HSE06 run on beta-Si3N4, Si-on-N antisite, most stable configuration of each charge state (remark: not checked against measurements) finished: change in charged-state formation energy at EF = VBM, q = +1, hydrostatic ΔV/V = -1.5% = 372 meV, change in charged-state formation energy at EF = VBM, q = +1, hydrostatic ΔV/V = +1.5% = -369 meV, formation enthalpy change of the defect in charge state +1 with -2% equibiaxial strain in the (001) plane, Fermi energy at the valence-band edge = 1297 meV, formation enthalpy change of the defect in charge state +1 with +2% equibiaxial strain in the (001) plane, Fermi energy at the valence-band edge = -1364 meV, formation energy at -1% strain under [100] uniaxial stress relative to the unstrained crystal, charge state +1, energetically most favourable orientation, Fermi level at the valence band maximum = 190 meV, formation energy at +1% strain under [100] uniaxial stress relative to the unstrained crystal, charge state +1, energetically most favourable orientation, Fermi level at the valence band maximum = -196 meV
HSE06 run on monoclinic Ga2O3, complex formed by a F dopant on an O site and the Ga vacancy, most stable configuration of each charge state (remark: the supercell may bias an open shell's anisotropy; not checked against measurements) finished: hydrostatic strain-induced shift in formation energy for charge state q = 0 at ΔV/V = -1.5% = -22 meV, hydrostatic strain-induced shift in formation energy for charge state q = 0 at ΔV/V = +1.5% = 6 meV, change in defect formation energy at -2% biaxial strain in the (001) plane for charge state 0 = -190 meV, change in defect formation energy at +2% biaxial strain in the (001) plane for charge state 0 = 148 meV, formation energy relative to the unstrained crystal at -1% strain under [100] uniaxial stress, defect charge 0 = 26 meV, formation energy relative to the unstrained crystal at +1% strain under [100] uniaxial stress, defect charge 0 = -25 meV
HSE06 run on corundum (Al2O3), Ir dopant on an Al site, most stable configuration of each charge state (remark: not checked against measurements) finished: hydrostatic strain-induced shift in formation energy for charge state q = 0 at ΔV/V = -1.5% = 166 meV, hydrostatic strain-induced shift in formation energy for charge state q = 0 at ΔV/V = +1.5% = -158 meV, change in defect formation energy at -2% biaxial strain in the (001) plane for charge state 0 = 335 meV, change in defect formation energy at +2% biaxial strain in the (001) plane for charge state 0 = -351 meV, E_form(ε = -1%) − E_form(ε = 0), uniaxial σ ∥ [100], q = 0, lowest-energy orientation = 60 meV, E_form(ε = +1%) − E_form(ε = 0), uniaxial σ ∥ [100], q = 0, lowest-energy orientation = -61 meV
HSE06 run on bixbyite In2O3 (Ia-3), Ir dopant on an In site, most stable configuration of each charge state (remark: not checked against measurements) finished: hydrostatic strain-induced shift in formation energy for charge state q = 0 at ΔV/V = -1.5% = -92 meV, hydrostatic strain-induced shift in formation energy for charge state q = 0 at ΔV/V = +1.5% = 90 meV, ΔEf at -2% biaxial strain in the (001) plane, lowest-energy defect orientation, q = 0 = -127 meV, ΔEf at +2% biaxial strain in the (001) plane, lowest-energy defect orientation, q = 0 = 126 meV, E_form(ε = -1%) − E_form(ε = 0), uniaxial σ ∥ [110], q = 0, lowest-energy orientation = -32 meV, E_form(ε = +1%) − E_form(ε = 0), uniaxial σ ∥ [110], q = 0, lowest-energy orientation = 12 meV
PBEsol run on Ag, lattice vacancy (remark: this method missed its lab check) finished: ΔEf at a hydrostatic volume change ΔV/V0 = -1.5% = -62 meV, ΔEf at a hydrostatic volume change ΔV/V0 = +1.5% = 54 meV, strain-induced change in formation energy, (111) biaxial strain of -2% = -104 meV, strain-induced change in formation energy, (111) biaxial strain of +2% = 80 meV, change in defect formation energy at -1% strain under uniaxial stress along [100] = -7 meV, change in defect formation energy at +1% strain under uniaxial stress along [100] = 5 meV
HSE06 run on GaP, native P interstitial, most stable configuration of each charge state (remark: not checked against measurements) finished: change in charged-state formation energy at EF = VBM, q = -1, hydrostatic ΔV/V = -1.5% = 183 meV, change in charged-state formation energy at EF = VBM, q = -1, hydrostatic ΔV/V = +1.5% = -180 meV, change in defect formation energy at -2% biaxial strain in the (001) plane, most favorable orientation, charge state -1, Fermi level at the VBM = -42 meV, change in defect formation energy at +2% biaxial strain in the (001) plane, most favorable orientation, charge state -1, Fermi level at the VBM = -584 meV, formation energy at -1% strain under [110] uniaxial stress relative to the unstrained crystal, charge state -1, energetically most favourable orientation, Fermi level at the valence band maximum = -48 meV, formation energy at +1% strain under [110] uniaxial stress relative to the unstrained crystal, charge state -1, energetically most favourable orientation, Fermi level at the valence band maximum = -143 meV
PBEsol run on B2 AlNi (Pm-3m), Pt dopant on an Al site (remark: not checked against measurements) finished: ΔEf at a hydrostatic volume change ΔV/V0 = -1.5% = 42 meV, ΔEf at a hydrostatic volume change ΔV/V0 = +1.5% = -38 meV, strain-induced change in formation energy, (001) biaxial strain of -2% = -23 meV, strain-induced change in formation energy, (001) biaxial strain of +2% = -94 meV, change in defect formation energy at -1% strain under uniaxial stress along [100] = 0 meV, change in defect formation energy at +1% strain under uniaxial stress along [100] = -11 meV
PBEsol run on MnP-type NiSi, Ni-on-Si antisite (remark: not checked against measurements) finished: ΔEf at a hydrostatic volume change ΔV/V0 = -1.5% = -24 meV, ΔEf at a hydrostatic volume change ΔV/V0 = +1.5% = 20 meV, strain-induced change in formation energy, (001) biaxial strain of -2% = -247 meV, strain-induced change in formation energy, (001) biaxial strain of +2% = 74 meV, change in defect formation energy at -1% strain under uniaxial stress along [100] = -3 meV, change in defect formation energy at +1% strain under uniaxial stress along [100] = -12 meV
HSE06 run on HfO2 (Pca21), Si on Hf's site next to interstitial H, in its lowest form at each charge (remark: not checked against measurements) finished: change in charged-state formation energy at EF = VBM, q = -1, hydrostatic ΔV/V = -1.5% = 156 meV, change in charged-state formation energy at EF = VBM, q = -1, hydrostatic ΔV/V = +1.5% = -155 meV, formation enthalpy change of the defect in charge state -1 with -2% equibiaxial strain in the (001) plane, Fermi energy at the valence-band edge = 268 meV, formation enthalpy change of the defect in charge state -1 with +2% equibiaxial strain in the (001) plane, Fermi energy at the valence-band edge = -373 meV, change in defect formation energy at -1% strain under uniaxial stress along [100], charge state -1, Fermi level at the VBM = 30 meV, change in defect formation energy at +1% strain under uniaxial stress along [100], charge state -1, Fermi level at the VBM = -35 meV
HSE06 run on zinc-blende SiGe, Ag dopant on a Si site, alloy with ordered site occupancies, energetically preferred defect structure taken separately for each charge (remark: the spin is unsure; not checked against measurements) finished: hydrostatic strain-induced shift in formation energy for charge state q = 0 at ΔV/V = -1.5% = 61 meV, hydrostatic strain-induced shift in formation energy for charge state q = 0 at ΔV/V = +1.5% = -61 meV, ΔEf at -2% biaxial strain in the (001) plane, lowest-energy defect orientation, q = 0 = -155 meV, ΔEf at +2% biaxial strain in the (001) plane, lowest-energy defect orientation, q = 0 = -276 meV, E_form(ε = -1%) − E_form(ε = 0), uniaxial σ ∥ [110], q = 0, lowest-energy orientation = 21 meV, E_form(ε = +1%) − E_form(ε = 0), uniaxial σ ∥ [110], q = 0, lowest-energy orientation = -82 meV
HSE06 run on Si, complex formed by a substitutional N atom and a lattice vacancy, most stable configuration of each charge state (remark: the spin is unsure) finished: change in charged-state formation energy at EF = VBM, q = -1, hydrostatic ΔV/V = -1.5% = -396 meV, change in charged-state formation energy at EF = VBM, q = -1, hydrostatic ΔV/V = +1.5% = 364 meV, change in defect formation energy at +2% biaxial strain in the (001) plane, most favorable orientation, charge state -1, Fermi level at the VBM = 223 meV, formation energy at +1% strain under [110] uniaxial stress relative to the unstrained crystal, charge state -1, energetically most favourable orientation, Fermi level at the valence band maximum = -8 meV
PBEsol run on rock-salt TaC, Ta vacancy (remark: not checked against measurements) finished: ΔEf at a hydrostatic volume change ΔV/V0 = -1.5% = -97 meV, ΔEf at a hydrostatic volume change ΔV/V0 = +1.5% = 81 meV, strain-induced change in formation energy, (001) biaxial strain of -2% = -312 meV, strain-induced change in formation energy, (001) biaxial strain of +2% = 114 meV, change in defect formation energy at -1% strain under uniaxial stress along [100] = -55 meV, change in defect formation energy at +1% strain under uniaxial stress along [100] = 29 meV
HSE06 run on GaN, Sn dopant on a Ga site, most stable configuration of each charge state (remark: not checked against measurements) finished: change in charged-state formation energy at EF = VBM, q = +1, hydrostatic ΔV/V = -1.5% = 125 meV, change in charged-state formation energy at EF = VBM, q = +1, hydrostatic ΔV/V = +1.5% = -120 meV, formation enthalpy change of the defect in charge state +1 with -2% equibiaxial strain in the (001) plane, Fermi energy at the valence-band edge = 335 meV, formation enthalpy change of the defect in charge state +1 with +2% equibiaxial strain in the (001) plane, Fermi energy at the valence-band edge = -171 meV, change in defect formation energy at -1% strain under uniaxial stress along [100], charge state +1, Fermi level at the VBM = 92 meV, change in defect formation energy at +1% strain under uniaxial stress along [100], charge state +1, Fermi level at the VBM = -18 meV
HSE06 run on AlN, O in an interstitial position, most stable configuration of each charge state (remark: not checked against measurements) finished: change in charged-state formation energy at EF = VBM, q = -2, hydrostatic ΔV/V = -1.5% = 209 meV, change in charged-state formation energy at EF = VBM, q = -2, hydrostatic ΔV/V = +1.5% = -211 meV, formation enthalpy change of the defect in charge state -2 with -2% equibiaxial strain in the (001) plane, Fermi energy at the valence-band edge = 735 meV, formation enthalpy change of the defect in charge state -2 with +2% equibiaxial strain in the (001) plane, Fermi energy at the valence-band edge = -777 meV, formation energy at -1% strain under [100] uniaxial stress relative to the unstrained crystal, charge state -2, energetically most favourable orientation, Fermi level at the valence band maximum = 139 meV, formation energy at +1% strain under [100] uniaxial stress relative to the unstrained crystal, charge state -2, energetically most favourable orientation, Fermi level at the valence band maximum = -144 meV
PBEsol run on C16 Al2Cu, Sb dopant on a Cu site (remark: not checked against measurements) finished: ΔEf at a hydrostatic volume change ΔV/V0 = -1.5% = 217 meV, ΔEf at a hydrostatic volume change ΔV/V0 = +1.5% = -210 meV, strain-induced change in formation energy, (001) biaxial strain of -2% = 294 meV, strain-induced change in formation energy, (001) biaxial strain of +2% = -181 meV, change in defect formation energy at -1% strain under uniaxial stress along [100] = 42 meV, change in defect formation energy at +1% strain under uniaxial stress along [100] = -26 meV
HSE06 run on wurtzite BeO (P63mc), complex formed by a F dopant on an O site and H in an interstitial position, most stable configuration of each charge state (remark: not checked against measurements) finished: hydrostatic strain-induced shift in formation energy for charge state q = 0 at ΔV/V = -1.5% = 169 meV, hydrostatic strain-induced shift in formation energy for charge state q = 0 at ΔV/V = +1.5% = -168 meV, change in defect formation energy at -2% biaxial strain in the (001) plane for charge state 0 = 314 meV, change in defect formation energy at +2% biaxial strain in the (001) plane for charge state 0 = -358 meV, E_form(ε = -1%) − E_form(ε = 0), uniaxial σ ∥ [100], q = 0, lowest-energy orientation = 19 meV, E_form(ε = +1%) − E_form(ε = 0), uniaxial σ ∥ [100], q = 0, lowest-energy orientation = -90 meV
HSE06 run on C (Fd-3m), Au on C's site, in its lowest form at each charge finished: hydrostatic strain-induced shift in formation energy for charge state q = 0 at ΔV/V = -1.5% = 682 meV, hydrostatic strain-induced shift in formation energy for charge state q = 0 at ΔV/V = +1.5% = -664 meV, ΔEf at -2% biaxial strain in the (001) plane, lowest-energy defect orientation, q = 0 = 1609 meV, ΔEf at +2% biaxial strain in the (001) plane, lowest-energy defect orientation, q = 0 = -1548 meV, E_form(ε = -1%) − E_form(ε = 0), uniaxial σ ∥ [110], q = 0, lowest-energy orientation = 392 meV, E_form(ε = +1%) − E_form(ε = 0), uniaxial σ ∥ [110], q = 0, lowest-energy orientation = -389 meV
HSE06 run on rutile GeO2, Al dopant on a Ge site, most stable configuration of each charge state (remark: the supercell may bias an open shell's anisotropy; not checked against measurements) finished: hydrostatic strain-induced shift in formation energy for charge state q = 0 at ΔV/V = -1.5% = 15 meV, hydrostatic strain-induced shift in formation energy for charge state q = 0 at ΔV/V = +1.5% = -18 meV, change in defect formation energy at -2% biaxial strain in the (001) plane for charge state 0 = 38 meV, change in defect formation energy at +2% biaxial strain in the (001) plane for charge state 0 = -45 meV, formation energy relative to the unstrained crystal at -1% strain under [100] uniaxial stress, defect charge 0 = 5 meV, formation energy relative to the unstrained crystal at +1% strain under [100] uniaxial stress, defect charge 0 = -6 meV
HSE06 run on ZnO, complex formed by a Li dopant on a Zn site and the Zn vacancy, most stable configuration of each charge state (remark: not checked against measurements) finished: change in charged-state formation energy at EF = VBM, q = -2, hydrostatic ΔV/V = -1.5% = -11 meV, change in charged-state formation energy at EF = VBM, q = -2, hydrostatic ΔV/V = +1.5% = -15 meV, formation enthalpy change of the defect in charge state -2 with -2% equibiaxial strain in the (001) plane, Fermi energy at the valence-band edge = -70 meV, formation enthalpy change of the defect in charge state -2 with +2% equibiaxial strain in the (001) plane, Fermi energy at the valence-band edge = -58 meV, formation energy at -1% strain under [100] uniaxial stress relative to the unstrained crystal, charge state -2, energetically most favourable orientation, Fermi level at the valence band maximum = -44 meV, formation energy at +1% strain under [100] uniaxial stress relative to the unstrained crystal, charge state -2, energetically most favourable orientation, Fermi level at the valence band maximum = -38 meV
HSE06 run on β-SiC, Mn dopant on a Si site, most stable configuration of each charge state (remark: not checked against measurements) finished: hydrostatic strain-induced shift in formation energy for charge state q = 0 at ΔV/V = -1.5% = 65 meV, hydrostatic strain-induced shift in formation energy for charge state q = 0 at ΔV/V = +1.5% = -66 meV, ΔEf at -2% biaxial strain in the (001) plane, lowest-energy defect orientation, q = 0 = -76 meV, ΔEf at +2% biaxial strain in the (001) plane, lowest-energy defect orientation, q = 0 = -214 meV, E_form(ε = -1%) − E_form(ε = 0), uniaxial σ ∥ [110], q = 0, lowest-energy orientation = -17 meV, E_form(ε = +1%) − E_form(ε = 0), uniaxial σ ∥ [110], q = 0, lowest-energy orientation = -79 meV
HSE06 run on hexagonal La2O3, Cu dopant on a La site, most stable configuration of each charge state (remark: the supercell may bias an open shell's anisotropy; not checked against measurements) finished: change in charged-state formation energy at EF = VBM, q = -1, hydrostatic ΔV/V = -1.5% = -45 meV, change in charged-state formation energy at EF = VBM, q = -1, hydrostatic ΔV/V = +1.5% = 28 meV, formation enthalpy change of the defect in charge state -1 with +2% equibiaxial strain in the (001) plane, Fermi energy at the valence-band edge = -220 meV, formation energy at -1% strain under [100] uniaxial stress relative to the unstrained crystal, charge state -1, energetically most favourable orientation, Fermi level at the valence band maximum = -50 meV, formation energy at +1% strain under [100] uniaxial stress relative to the unstrained crystal, charge state -1, energetically most favourable orientation, Fermi level at the valence band maximum = -67 meV
PBEsol run on CsCl-type AlRu, Mg dopant on a Ru site (remark: not checked against measurements) finished: ΔEf at a hydrostatic volume change ΔV/V0 = -1.5% = 117 meV, ΔEf at a hydrostatic volume change ΔV/V0 = +1.5% = -120 meV, strain-induced change in formation energy, (001) biaxial strain of -2% = 149 meV, strain-induced change in formation energy, (001) biaxial strain of +2% = -174 meV, change in defect formation energy at -1% strain under uniaxial stress along [100] = 27 meV, change in defect formation energy at +1% strain under uniaxial stress along [100] = -30 meV
HSE06 run on ZrHfO4 (Pc), O vacancy, alloy with ordered site occupancies, energetically preferred defect structure taken separately for each charge (remark: not checked against measurements) finished: change in charged-state formation energy at EF = VBM, q = +2, hydrostatic ΔV/V = -1.5% = 17 meV, change in charged-state formation energy at EF = VBM, q = +2, hydrostatic ΔV/V = +1.5% = -29 meV, formation enthalpy change of the defect in charge state +2 with -2% equibiaxial strain in the (001) plane, Fermi energy at the valence-band edge = -52 meV, formation enthalpy change of the defect in charge state +2 with +2% equibiaxial strain in the (001) plane, Fermi energy at the valence-band edge = -10 meV, change in defect formation energy at -1% strain under uniaxial stress along [100], charge state +2, Fermi level at the VBM = 13 meV, change in defect formation energy at +1% strain under uniaxial stress along [100], charge state +2, Fermi level at the VBM = -19 meV
PBEsol run on fcc Ir (Fm-3m), S on Ir's site (remark: this method missed its lab check) finished: ΔEf at a hydrostatic volume change ΔV/V0 = -1.5% = 55 meV, ΔEf at a hydrostatic volume change ΔV/V0 = +1.5% = -69 meV, formation energy shift under -2% in-plane biaxial strain on (111), energetically preferred orientation = 41 meV, formation energy shift under +2% in-plane biaxial strain on (111), energetically preferred orientation = -205 meV, formation energy at -1% strain under [100] uniaxial stress relative to the unstrained crystal, energetically most favourable orientation = 2 meV, formation energy at +1% strain under [100] uniaxial stress relative to the unstrained crystal, energetically most favourable orientation = -42 meV